First-principles data

According to DD-r2SCAN, the C-vacancy pair (C(Si)–V(N)) in β-Si₃N₄ (most stable geometry for each charge state) (remark: not checked against measurements) has a (1+/0) level relative to the valence band maximum of 3.55 eV, a d(ET − EV)/dp, +1/0 level of 2 meV/GPa and a pressure coefficient of EC − ε(+1/0) of 12 meV/GPa.
According to HISS, substitutional C on the O site in α-quartz SiO₂ (spin magnetic moments of 2 and 1 μB in charge states 0 and -1, respectively) (remark: this method missed its lab check) has a (0/1−) level relative to the valence band maximum of 5.97 eV and a (0/1−) level's depth below the conduction band minimum of 3.00 eV.
At the HSE level, Ta in an interstitial position in HfO₂ (Pca2₁, #29) (remark: a lower state may be missing; spin-orbit coupling matters here, and is left out; less sure for a partly filled d or f shell; an unsure finite-size correction; the host's gap may be too narrow; this method missed its lab check) shows a (5+/4+) level relative to the valence band maximum of 2.81 eV and a (5+/4+) level's depth below the conduction band minimum of 3.26 eV.
According to r2SCAN+rVV10 on r2SCAN geometries, an interstitial Ga in organosilicate glass (SiCOH), CH3/Si = 1/3 (cell average, taking the minimum-energy configuration from each cell) (remark: not checked against measurements; the glass is a bond-switching model) has a (1+/0) level relative to the valence band maximum of 4.38 eV.
According to G₀W₀@r2SCAN + r2SCAN relaxation energies, substitutional Au on the Si site in 4H-SiC (substitutional site 2b, coordination number 4 with C ligands, mean bond length at the site 1.89 Å) (remark: spin-orbit coupling matters here, and is left out; less sure for a partly filled d or f shell; an unsure finite-size correction; the host's gap may be too narrow; not converged with the cell's size; not checked against measurements) has a (2−/3−) level relative to the valence band maximum of 2.82 eV.
At the DD-RSH-CAM level, substitutional Ti on the Mo site in 2H-MoS₂ (P6₃/mmc, #194) (remark: not converged with the cell's size; less sure for a partly filled d or f shell; this method missed its lab check) shows a (0/1−) level relative to the valence band maximum of 0.27 eV and a (0/1−) level's depth below the conduction band minimum of 1.19 eV.
According to DD-RSH-CAM, substitutional Sn on the Se site in 2H-MoSe₂ has a (0/1−) level relative to the valence band maximum of 0.63 eV, a (0/1−) level's depth below the conduction band minimum of 0.76 eV, a (1−/2−) level relative to the valence band maximum of 0.98 eV and a (1−/2−) level's depth below the conduction band minimum of 0.41 eV.
According to r²SCAN, the nitrogen-on-oxygen substitutional defect in amorphous indium-gallium-zinc oxide (In:Ga:Zn molar ratio of 1:3:2) (O site originally coordinated by Ga (1.84 Å), Zn (1.89 Å) and In (2.16 Å)) (remark: a learned potential made the glass; not checked against measurements, and a related check on crystals missed; one site in one model; may include the glass's own relaxation) has a (1+/1−) level relative to the valence band maximum of 0.76 eV.
According to DD-PBE0 on r2SCAN geometries, amorphous Al₃O₃N with one added In atom (cell average, taking the minimum-energy configuration from each cell) (remark: not checked against measurements; a learned potential made the glass) has a (3+/1+) level relative to the valence band maximum of 3.10 eV.
At the DD-RSH-CAM level, substitutional C on the O site in monoclinic ZrO₂ (P2₁/c, #14) (Wyckoff 4e, neighbour shell 3 × Zr + 1 × O, d_avg = 2.21 Å) shows a (1−/2−) level relative to the valence band maximum of 4.04 eV and a (1−/2−) level's depth below the conduction band minimum of 2.25 eV.
According to HSE, the nitrogen-on-oxygen substitutional defect in amorphous indium-gallium-zinc oxide (In:Ga:Zn molar ratio of 5:1:6) (O site coordinated by two Zn (1.99, 2.12 Å) and two In (2.05, 2.31 Å) in the pristine host) (remark: a learned potential made the glass; not checked against measurements, and a related check on crystals missed; one site in one model) has a (1+/1−) level relative to the valence band maximum of 1.64 eV.
At the PBEsol on r2SCAN geometries level, an extra Mo atom in amorphous Si2N2O (mean over cells' lowest sites) (remark: not checked against measurements; a learned potential made the glass; the guest binds to a flaw of the glass in some cells; this method may prefer other sites; inside a band) shows a (3+/2+) level relative to the valence band maximum of -0.33 eV.
At the r2SCAN with HSE06 band edges + a hydrogenic model with r2SCAN's band mass level, Si in an interstitial position in tetragonal perovskite BaTiO₃ (remark: the perfect host is probably unstable at 0 K; a lower state may be missing; the host's gap is unsure) shows a (4+/3+) level relative to the valence band maximum of 3.29 eV, a (4+/3+) level's depth below the conduction band minimum of 0.02 eV, a (3+/2+) level relative to the valence band maximum of 3.30 eV, a (3+/2+) level's depth below the conduction band minimum of 0.01 eV, a (2+/1+) level relative to the valence band maximum of 3.30 eV and a (2+/1+) level's depth below the conduction band minimum of 0.00 eV.
According to r²SCAN, C on N's site next to interstitial H in BN (F-43m) (in its lowest form at each charge) (remark: the pair may not be bound; not checked against measurements) has a (0/2−) level relative to the valence band maximum of 4.76 eV, a d(ET − EV)/dp, 0/-2 level of 11 meV/GPa and a pressure coefficient of EC − ε(0/-2) of -7 meV/GPa.
At the HISS level, Si on N's site in wurtzite AlN (P63mc) (net spin 2 μB at charge +3 and 3 μB at charge +2) (remark: one charge is never the lowest (negative U); the spin is unsure; this method missed its lab check) shows a (3+/2+) level relative to the valence band maximum of 1.90 eV and a (3+/2+) level's depth below the conduction band minimum of 4.72 eV.
At the DD-RSH-CAM level, Co in an interstitial position in hexagonal CdSe (remark: a lower state may be missing; spin-orbit coupling matters here, and is left out; less sure for a partly filled d or f shell; this method missed its lab check) shows a (2+/1+) level relative to the valence band maximum of 1.92 eV and a (2+/1+) level's depth below the conduction band minimum of 0.18 eV.
According to HSE06 + a hydrogenic model with r2SCAN's band mass, Na in an interstitial position in ordered InAs₀.₂₅P₀.₇₅ (P4̄3m, #215) (ordered alloy) (remark: a lower state may be missing; this method missed its lab check) has a (1+/0) level relative to the valence band maximum of 1.15 eV and a (1+/0) level's depth below the conduction band minimum of 0.00 eV.
According to DD-RSH-CAM, Mn on Ga's site in zinc-blende GaSb (F-43m) (remark: an unsure finite-size correction; spin-orbit coupling matters here, and is left out; may be too deep; less sure for a partly filled d or f shell; this method missed its lab check) has a (0/1−) level relative to the valence band maximum of 0.13 eV and a (0/1−) level's depth below the conduction band minimum of 0.89 eV.
According to r2SCAN+rVV10+SOC, O₂ group replacing one S atom in a suspended 1T-ZrS₂ monolayer (remark: the same atoms are lower as another defect; such values missed their lab check) has a (0/2−) level relative to the valence band maximum of 1.82 eV, a (0/2−) level's depth below the conduction band minimum of -0.32 eV, a (0/-2) charge transition level relative to the vacuum level of -4.94 eV, a (2+/0) level relative to the valence band maximum of -0.32 eV, a (2+/0) level's depth below the conduction band minimum of 1.81 eV and a (+2/0) charge transition level relative to the vacuum level of -7.07 eV.
According to HSE, C on Al's site in ScAl7N8 (Cm) (an ordered alloy, on the 2a site with 4 N neighbours at a mean 1.91 Å) (remark: the host's gap may be too narrow; this method missed its lab check) has a (1+/1−) level relative to the valence band maximum of 3.38 eV and a (1+/1−) level's depth below the conduction band minimum of 2.00 eV.
According to HSE, interstitial Cr in cubic SrTiO3 (Pm-3m) (remark: a lower state may be missing; less sure for a partly filled d or f shell; a charge may not be stable; the host's gap is unsure; this method missed its lab check) has a (4+/3+) level relative to the valence band maximum of 1.41 eV, a (4+/3+) level's depth below the conduction band minimum of 1.92 eV, a (3+/2+) level relative to the valence band maximum of 1.63 eV and a (3+/2+) level's depth below the conduction band minimum of 1.70 eV.
At the DD-RSH-CAM level, interstitial N in Dy2O3 (Ia-3) (remark: a lower state may be missing; the guest may have taken a host atom's site; the host's gap may be too wide; this method missed its lab check; 4f levels left out) shows a (1−/3−) level relative to the valence band maximum of 4.57 eV and a (1−/3−) level's depth below the conduction band minimum of 2.17 eV.
At the HISS level, Sn on Si's site in Si2N2O (Cmc21) (net spin 0 μB at charge 0 and 1 μB at charge -1) (remark: one charge is never the lowest (negative U); this method missed its lab check) shows a (0/1−) level relative to the valence band maximum of 5.82 eV and a (0/1−) level's depth below the conduction band minimum of 1.61 eV.
According to G₀W₀@r2SCAN + r2SCAN relaxation energies, substitutional Co on the Si site in ordered Ge₀.₂₅Si₀.₇₅ (P4̄m2, #115) (ordered alloy, 4-fold Si-coordinated 1c site, mean host bond length 2.36 Å) (remark: less sure for a partly filled d or f shell; not converged with the cell's size; not checked against measurements) has a (1+/0) level relative to the valence band maximum of 0.40 eV and a (0/1−) level relative to the valence band maximum of 0.73 eV.
According to r2SCAN with HSE06 band edges, substitutional Rh on the Ta site in B-Ta₂O₅ (C2/c, #15) (remark: not converged with the cell's size; a charge may not be stable; less sure for a partly filled d or f shell; the carriers may be the host's own; the host's gap is unsure) has a (4+/3+) level relative to the valence band maximum of 0.19 eV and a (4+/3+) level's depth below the conduction band minimum of 4.55 eV.
At the HSE level, the As-vacancy pair (As(N)–V(Ga)) in wurtzite GaN (spin magnetic moments of 0 and 1 μB in charge states -1 and -2, respectively) (remark: the same atoms are lower as another defect; one charge is never the lowest (negative U)) shows a (1−/2−) level relative to the valence band maximum of 2.50 eV and a (1−/2−) level's depth below the conduction band minimum of 0.71 eV.
At the rev-vdW-DF2 level, Cl on S's site beside a vacancy of S in the same plane in free-standing monolayer 2H-WS2 (remark: such values missed their lab check) shows a (1+/0) level relative to the valence band maximum of 0.73 eV, a (1+/0) level's depth below the conduction band minimum of 1.14 eV, a (+1/0) charge transition level relative to the vacuum level of -5.20 eV, a (0/1−) level relative to the valence band maximum of 1.68 eV, a (0/1−) level's depth below the conduction band minimum of 0.18 eV and a (0/-1) charge transition level relative to the vacuum level of -4.25 eV.
According to HSE06 (relaxed in HSE06), a-InGaZnO₄ (cooled at 270 K/ps) with interstitial O (at a site where it rests at charge 0 as a peroxide ion, with O bonded to Ga at 1.84 Å, Zn at 2.01 Å, and O bonded to In at 2.13 Å) (remark: a learned potential made the glass; not checked against measurements, and a related check on crystals missed; one site in one model) has a (0/2−) level relative to the valence band maximum of 1.38 eV.
At the r²SCAN level, the In-C pair (In(Si)–Cᵢ) in diamond cubic Si (most stable geometry for each charge state) shows a (0/1−) level relative to the valence band maximum of 0.42 eV, a d(ET − EV)/dp, 0/-1 level of -7 meV/GPa and a pressure coefficient of EC − ε(0/-1) of -10 meV/GPa.
At the r2SCAN with HSE06 band edges + a polaron self-interaction correction level, substitutional Se on the O site in bixbyite Y₂O₃ (remark: a charge may not be stable; the host's gap may be too narrow; the carriers probably lie mostly on the host's atoms) shows a (1+/0) level relative to the valence band maximum of 1.96 eV and a (1+/0) level's depth below the conduction band minimum of 3.69 eV.
At the DD-RSH-CAM level, substitutional Cl on the O site in anatase TiO₂ (I4₁/amd, #141) (remark: this method missed its lab check) shows a (1+/0) level relative to the valence band maximum of 4.36 eV and a (1+/0) level's depth below the conduction band minimum of 0.30 eV.
At the DD-PBE0 on r2SCAN geometries level, a single Ru atom inserted into an amorphous SiCN:H network with 39 at.% H (cell average, taking the minimum-energy configuration from each cell) (remark: not checked against measurements; the glass is a bond-switching model; charge or spin leaves the guest in some cells; an electronic state is unsure; inside a band) shows a (3+/2+) level relative to the valence band maximum of -0.32 eV.